zinc-blende GaAs in F-43m, vacancy on Ga's site, charge -3 | r2SCAN (remark: a lower structure may have been missed; this charge state may not be the stable one) | vacancy–As distance (4 nearest As atoms) 2.18 Å